{"formula": "ordered MgS0.5Se0.25Te0.25", "sg": "C2/m", "xc": "PET-OMat-S (machine-learned potential)", "Hill shear modulus [GPa]": 39.28, "Hill-averaged Young's modulus [GPa]": 96.36, "Hill-averaged Poisson ratio": 0.227, "polycrystalline longitudinal sound velocity [km s⁻¹]": 5.500, "speed of sound (shear waves, polycrystal) [km s⁻¹]": 3.270, "Debye temperature from elastic constants [K]": 392.0}
{"formula": "NaCl-type BaO", "case": "-0.5% (001) biaxial strain", "xc": "DFT-HSE06", "calculated band gap [eV]": 3.23, "expt.": "unstrained BaO (rocksalt, Fm-3m): band gap 4.0 eV"}